Q: What does DFT-HSE06 give for Sb on Si's site next to Te on Si's site in diamond cubic Si (space group Fd-3m) (in its lowest form at each charge) (remark: a charge isn't stable at this strain)?
A: The formation energy relative to the unstrained crystal at +2% biaxial strain in the (001) plane, most stable orientation, defect charge 0 is -415 meV.